Simulation summary

At the r2SCAN+rVV10//rev-vdW-DF2 level, CH3C(CH2)CH2 adsorbate on Ni2Al3(10-11), Al-terminated (remark: the same calculation in rev-vdW-DF2 missed its lab check) shows a formation energy ΔEf with respect to gaseous CH4 and H2 of 2.54 eV.
According to binary-encounter-Bethe (BEB) theory on Hartree-Fock orbitals with an ωB97M-V threshold, gaseous CClI2 (name: chlorodiiodomethyl radical) (remark: this method missed its lab check) has a maximum total electron-impact ionization cross section of 14.8 Å².
At the optB88-vdW//rev-vdW-DF2 level, Ta(CH3OH)(CH3O)4(NH2)* → Ta(CH3O)4(NH2)* + CH3OH* on TaN(10-11) (ε phase, N-term.) (remark: this method puts whole depositions too far uphill; a bond is so stretched that an adsorbate may be little more than its pieces) shows an energy change of the surface reaction, each species adsorbed on its own of -1.23 eV.
According to rev-vdW-DF2, Ir(cod)Cp adsorbed on Ir(211) precovered with 1.6 (Cp) per nm² (1.82 nm² cell, cod: 1,5-cyclooctadiene) (remark: this method missed its lab check on clean surfaces) has a formation energy (against Ir(cod)Cp(g)) of -2.99 eV and an E_ads − E_ads(clean surface), positive if weaker of 1.00 eV.
According to LAK on r2SCAN geometries, an In atom (neighbours O at 2.07, 2.08, 2.09 and 2.13 Å; nearest metal Zn at 3.22 Å; 2.43 Å from the defect) at an O vacancy (charge +2; the missing O was bonded to 3 In; nearest metals In at 2.4 Å, In at 2.5 Å, Zn at 2.8 Å, In at 3.2 Å and In at 3.4 Å) in amorphous In-Zn oxide (In:Zn = 2:1) (remark: such values missed their lab check, which had only other elements; a learned potential made the glass; the sign means little, as η is near 1) has a C_Q(¹¹⁵In) of 133 MHz and an electric-field-gradient (EFG) asymmetry η of 0.90.
At the DD-PBE0 on HSE06 geometries level, S on O's site in HfZrO4 (space group Pc) (polar orthorhombic phase, Hf and Zr in alternate (001) planes, charge -1, spin 1/2, on the O site with 1 Hf and 2 Zr at a mean 2.11 Å, about C1 symmetry, nucleus: Zr with 7 O at 2.01 to 2.34 Å, 3.83 Å from the atom with the most spin) (remark: hardly checked against measurements for such a metal; much of the isotropic part may be the PAW potential's error; the isotropic part is numerically unsure by about 3 MHz; the orbital term is left out, and may be large; the isotropic part lacks core polarization) shows an isotropic component of the ⁹¹Zr hyperfine tensor of 4.88 MHz.
According to r²SCAN, an In atom (bonded to 5 O at 2.05 to 2.41 Å) in amorphous mixed oxide of indium, gallium and zinc in the atomic proportions 3:1:1 (defect-free, quenched sample 8) (remark: such values missed their lab check, which had only other elements; a learned potential made the glass) has a C_Q(¹¹⁵In) of 128 MHz and an electric-field-gradient (EFG) asymmetry η of 0.25.
According to r²SCAN, an O atom (bonded to 3 In and 1 Zn; 3.33 Å from the defect) at interstitial H (charge -1; as H on metal; nearest metals In at 1.7 Å, Zn at 2.2 Å, Ga at 3.0 Å, In at 3.1 Å and In at 3.5 Å) in amorphous In-Ga-Zn oxide (In:Ga:Zn = 10:1:1) (remark: not checked against measurements; a learned potential made the glass; usually not the lowest form at this charge; includes a lasting rearrangement of the glass; without the cell's charged background, about 0.2 eV higher per unit of positive charge; with the core hole its sign may differ) has an initial-state ΔBE(O 1s) vs. the O mean in the defect-free film of 0.41 eV and an O 1s binding energy shift without final-state effects, relative to the same atom in the absence of the defect of -0.02 eV.
According to optB86b-vdW on r2SCAN geometries, vacancy-mediated migration of Ta in trinickel silicide (space group No. 221) (on Ni's site, paired with a vacancy of Ni) (remark: not checked against measurements) has a vacancy–solute binding energy, positive for attraction of 0.28 eV.
According to RPBE, cobalt aluminide (space group No. 221) (in shear on (123) along [11-1], other stresses relaxed) (remark: not checked against measurements) has a γ_eng at τ_peak of 24.5 %.
At the rev-vdW-DF2 level, an adlayer of Me-amd on Al/Cu-terminated η2-CuAl(001) (axes b < c < a) (1.48 nm² cell, Me-amd: N,N'-dimethylacetamidinate) shows a φ (coverage 2.7 nm⁻²) of 2.17 eV, an average net Bader charge on each adsorbate at 2.7 nm^-2 of -0.98 e, a φ (coverage 3.4 nm⁻²) of 1.98 eV and an average net Bader charge on each adsorbate at 3.4 nm^-2 of -0.99 e.
According to RPBE//r2SCAN+rVV10, the ligand transfer F* + SiCl2(CH3)2 → Cl* + SiFCl(CH3)2, which hands Cl to a top Hf atom (originally bonded to 6 F) on glassy HfOF2 (1.39 nm² cell) (remark: r2SCAN+rVV10 missed its lab check on barriers; a more strongly bound state lies off this path; one site of one small amorphous model; the barrier may be largely the molecule's release from another site) has an Ea,overall (largest rise from any state to a later one, incl. desorption) of 1.03 eV.